Relaxed structures from a DFT study of Pt on Si's site in SiC (P63mc); 4H polytype, on the hexagonal site of Si

They can include metastable forms, forms that only their symmetry keeps from distorting, and reference structures, such as a clean host or a free molecule. Many lattices were held, and may come from another functional. Learned potentials proposed many of the starting structures, and made any amorphous part.

A supercell with the defect (80 C, 1 Pt and 79 Si atoms, net moment 2 μB), relaxed in HSE06:
160
Lattice="-6.1558 10.6622 0 7.6948 -2.6655 -10.0772 -12.3116 -5.3311 0" pbc="T T T"
Si -7.688 -2.667 -10.073
Si 3.084 -0.004 -10.076
Si 0.006 5.327 -10.059
Si 3.079 5.329 -10.075
Si -1.556 2.651 -10.049
Si 1.558 2.656 -10.046
C -6.159 -5.332 -8.193
C -3.08 -5.332 -8.192
C -7.691 -2.667 -8.183
C -4.619 -2.665 -8.192
C -1.539 -2.663 -8.194
C 1.543 -2.663 -8.194
C 4.618 -2.668 -8.19
C -9.233 0.001 -8.185
C -6.158 0.001 -8.186
C -3.086 0 -8.192
C 0.003 0.004 -8.192
C 3.081 -0.001 -8.186
C -10.774 2.661 -8.193
C -7.697 2.667 -8.187
C -4.622 2.662 -8.188
C -1.553 2.656 -8.162
C 1.555 2.658 -8.159
C -6.155 5.331 -8.191
C -3.074 5.331 -8.192
C 0.002 5.335 -8.171
Si -4.624 -6.224 -7.569
Si -6.155 -3.557 -7.558
Si -3.082 -3.554 -7.568
Si 0.004 -3.551 -7.571
Si -7.695 -0.889 -7.555
Si -4.62 -0.89 -7.559
Si -1.541 -0.88 -7.574
Si 1.539 -0.888 -7.56
Si 4.616 -0.892 -7.559
Si -9.236 1.778 -7.556
Si -6.161 1.778 -7.556
Si 0 1.777 -7.552
Si -7.697 4.444 -7.56
Si -4.613 4.44 -7.567
Si -1.54 4.439 -7.553
Si 1.542 4.441 -7.55
Si -3.077 7.107 -7.561
Si 0 7.109 -7.552
Si -3.088 1.772 -7.548
Si 3.086 1.772 -7.544
C -7.702 -6.222 -5.664
C -9.231 -3.556 -5.652
C -6.158 -3.555 -5.662
C -3.086 -3.55 -5.677
C -10.771 -0.887 -5.656
C -7.696 -0.887 -5.66
C -4.622 -0.888 -5.662
C -1.542 -0.87 -5.689
C 1.536 -0.887 -5.664
C -12.315 1.776 -5.659
C -9.236 1.781 -5.66
C -6.161 1.781 -5.659
C -3.085 1.776 -5.657
C 0 1.779 -5.658
C -10.791 4.435 -5.685
C -7.699 4.45 -5.662
C -4.607 4.439 -5.677
C -1.538 4.442 -5.659
C -6.15 7.115 -5.68
C -3.079 7.107 -5.665
Si -1.539 -2.654 -5.095
Si -9.253 5.333 -5.061
Si -6.147 5.34 -5.071
Si -6.163 -5.333 -5.042
Si -10.77 -2.664 -5.037
Si -7.694 -2.664 -5.036
Si -4.62 -2.665 -5.043
Si -12.31 0 -5.038
Si -9.233 0.004 -5.037
Si -6.158 0.004 -5.039
Si -3.08 0.001 -5.048
Si -0.001 0.003 -5.043
Si 3.076 0 -5.037
Si -10.778 2.668 -5.041
Si -7.698 2.675 -5.037
Si -4.62 2.669 -5.044
Si -1.54 2.665 -5.039
Si -3.073 5.332 -5.039
Si -4.614 7.999 -5.043
Si -1.54 7.997 -5.039
C -4.628 -2.666 -3.15
C -1.518 -2.542 -3.238
C -3.076 0.007 -3.156
C 0.005 0.014 -3.152
C -10.788 2.651 -3.151
C -4.607 2.666 -3.153
C -12.348 5.33 -3.151
C -9.399 5.265 -3.208
C -6.012 5.304 -3.201
C -4.604 8.002 -3.152
C -9.243 -5.329 -3.148
C -10.77 -2.661 -3.148
C -7.697 -2.662 -3.147
C -12.305 -0.005 -3.148
C -9.23 0.005 -3.148
C -6.158 0.005 -3.149
C -13.851 2.665 -3.149
C -7.7 2.679 -3.144
C -1.536 2.664 -3.149
C -3.048 5.332 -3.149
Si -10.772 -4.435 -2.52
Si -7.711 -4.439 -2.519
Si -12.309 -1.778 -2.52
Si -9.232 -1.771 -2.52
Si -6.16 -1.771 -2.519
Si -3.097 -1.774 -2.518
Si -13.834 0.89 -2.518
Si -10.773 0.883 -2.52
Si -7.694 0.896 -2.518
Si -4.619 0.888 -2.517
Si -1.534 0.89 -2.52
Si -9.258 3.543 -2.511
Si -6.151 3.545 -2.503
Si -15.384 3.56 -2.519
Si -12.318 3.555 -2.521
Si -3.068 3.559 -2.518
Si -10.818 6.22 -2.512
Pt -7.7 6.219 -2.541
Si -4.569 6.236 -2.506
Si -6.13 8.898 -2.521
C -10.773 -4.443 -0.624
C -12.311 -1.779 -0.624
C -9.232 -1.776 -0.624
C -6.153 -1.776 -0.624
C -13.846 0.889 -0.622
C -10.773 0.886 -0.624
C -7.692 0.891 -0.624
C -4.612 0.886 -0.624
C -1.537 0.886 -0.625
C -9.241 3.549 -0.618
C -15.389 3.554 -0.622
C -12.315 3.554 -0.625
C -6.148 3.553 -0.617
C -3.075 3.554 -0.623
C -13.855 6.22 -0.623
C -10.78 6.215 -0.618
C -4.606 6.218 -0.615
C -9.226 8.876 -0.627
C -6.155 8.879 -0.628
C -7.691 6.192 -0.453
Si -10.773 -2.667 -0.004
Si -7.696 -2.666 -0.004
Si -12.312 -0.002 -0.003
Si -9.233 0.001 -0.005
Si -6.154 0 -0.004
Si -3.074 -0.006 -0.004
Si -13.852 2.665 0
Si -10.78 2.662 -0.002
Si -7.695 2.668 -0.001
Si -1.539 2.663 -0.004
Si -15.392 5.331 0
Si -12.319 5.328 0
Si -10.771 7.992 -0.003
Si -6.156 10.657 -0.004

A supercell with the defect (80 C, 1 Pt and 79 Si atoms), relaxed in HSE06:
160
Lattice="-6.1558 10.6622 0 7.6948 -2.6655 -10.0772 -12.3116 -5.3311 0" pbc="T T T"
Si 0.009 -0.006 -10.074
Si 1.549 2.663 -10.072
Si -3.072 5.324 -10.064
Si 0.004 5.328 -10.075
Si -4.636 2.648 -10.048
Si -1.517 2.652 -10.047
C -6.157 -5.333 -8.193
C -3.076 -5.332 -8.19
C -7.695 -2.666 -8.193
C -4.616 -2.663 -8.194
C -1.535 -2.666 -8.191
C 1.542 -2.672 -8.19
C 4.618 -2.672 -8.193
C -9.234 0.002 -8.188
C -6.163 0.001 -8.195
C -3.073 0.002 -8.192
C 0.005 -0.005 -8.184
C 3.077 -0.003 -8.193
C -10.774 2.667 -8.187
C -7.698 2.663 -8.189
C -4.629 2.654 -8.161
C -1.52 2.656 -8.16
C 1.545 2.662 -8.182
C -6.151 5.329 -8.19
C -3.074 5.329 -8.174
C 0.003 5.33 -8.184
Si -4.619 -6.218 -7.558
Si -6.16 -3.554 -7.569
Si -3.075 -3.553 -7.57
Si 0.001 -3.559 -7.558
Si -7.697 -0.889 -7.562
Si -4.62 -0.88 -7.576
Si -1.538 -0.892 -7.558
Si 1.54 -0.896 -7.559
Si 4.612 -0.895 -7.57
Si -9.237 1.779 -7.557
Si -3.076 1.775 -7.551
Si 3.081 1.773 -7.559
Si -7.691 4.439 -7.566
Si -4.617 4.436 -7.552
Si 1.541 4.44 -7.556
Si -3.077 7.104 -7.554
Si 0 7.107 -7.557
Si -6.165 1.772 -7.549
Si 0.011 1.768 -7.542
Si -1.533 4.438 -7.549
C -7.715 -6.227 -5.682
C -9.24 -3.557 -5.664
C -6.168 -3.549 -5.676
C -3.077 -3.547 -5.68
C -10.778 -0.889 -5.66
C -7.704 -0.887 -5.665
C -4.626 -0.869 -5.691
C -1.546 -0.891 -5.662
C 1.529 -0.895 -5.664
C -12.316 1.78 -5.661
C -9.243 1.782 -5.66
C -6.167 1.777 -5.657
C -3.08 1.777 -5.657
C 0 1.771 -5.651
C -7.688 4.438 -5.676
C -4.618 4.44 -5.659
C -1.539 4.442 -5.656
C -10.78 4.451 -5.659
C -6.161 7.104 -5.662
C -3.084 7.104 -5.662
Si -6.179 -5.326 -5.058
Si -4.62 -2.652 -5.095
Si -9.225 5.342 -5.067
Si -7.703 -2.663 -5.044
Si -1.542 -2.666 -5.041
Si -9.24 0.005 -5.04
Si -6.163 0.002 -5.048
Si -3.084 0.001 -5.043
Si -0.006 -0.004 -5.036
Si 3.066 -0.002 -5.043
Si -10.779 2.676 -5.036
Si -7.701 2.669 -5.042
Si -4.621 2.664 -5.039
Si -1.539 2.665 -5.036
Si 1.536 2.665 -5.036
Si -6.154 5.33 -5.036
Si -3.079 5.329 -5.038
Si -0.002 5.335 -5.037
Si -4.622 7.994 -5.039
Si -1.547 7.997 -5.043
C -9.275 -5.328 -3.153
C -7.71 -2.662 -3.152
C -4.598 -2.537 -3.244
C -6.158 0.01 -3.156
C -3.075 0.015 -3.152
C -13.869 2.654 -3.154
C -7.687 2.667 -3.151
C -12.484 5.272 -3.191
C -9.082 5.308 -3.199
C -7.682 8.003 -3.151
C -10.778 -2.659 -3.147
C -12.31 0.008 -3.148
C -9.239 0.009 -3.149
C -0.012 0.003 -3.148
C -10.78 2.684 -3.143
C -4.616 2.665 -3.149
C -1.537 2.672 -3.147
C -6.123 5.333 -3.146
C -3.071 5.329 -3.149
C -4.619 7.997 -3.149
Si -10.793 -4.437 -2.52
Si -7.747 -4.437 -2.509
Si -12.312 -1.768 -2.52
Si -9.241 -1.768 -2.519
Si -6.175 -1.774 -2.521
Si -3.052 -1.762 -2.523
Si -13.852 0.886 -2.522
Si -10.774 0.901 -2.518
Si -7.699 0.89 -2.517
Si -4.615 0.891 -2.52
Si -1.541 0.897 -2.52
Si -12.339 3.545 -2.508
Si -15.399 3.559 -2.523
Si -9.228 3.551 -2.503
Si -6.146 3.559 -2.516
Si -3.076 3.555 -2.521
Pt -10.777 6.221 -2.545
Si -7.644 6.237 -2.506
Si -4.599 6.223 -2.518
Si -6.151 8.892 -2.518
C -10.776 -4.441 -0.624
C -12.309 -1.775 -0.625
C -9.231 -1.776 -0.623
C -6.148 -1.787 -0.628
C -13.848 0.889 -0.627
C -10.768 0.892 -0.623
C -7.688 0.884 -0.623
C -4.614 0.884 -0.625
C -1.538 0.887 -0.625
C -12.317 3.548 -0.618
C -15.39 3.556 -0.628
C -9.222 3.551 -0.615
C -6.15 3.553 -0.621
C -3.075 3.553 -0.625
C -13.858 6.216 -0.617
C -7.681 6.217 -0.614
C -4.609 6.221 -0.622
C -9.231 8.877 -0.628
C -6.153 8.886 -0.622
C -10.775 6.179 -0.461
Si -10.773 -2.666 -0.003
Si -7.693 -2.67 -0.002
Si -12.31 0.001 -0.006
Si -9.231 0 -0.002
Si -6.151 -0.008 -0.003
Si -3.077 -0.007 -0.005
Si -0.001 0 0
Si -16.927 2.667 -0.001
Si -13.857 2.664 -0.005
Si -10.77 2.668 -0.001
Si -4.613 2.662 -0.004
Si -1.537 2.664 -0.005
Si -15.395 5.329 -0.001
Si -3.074 5.33 -0.005
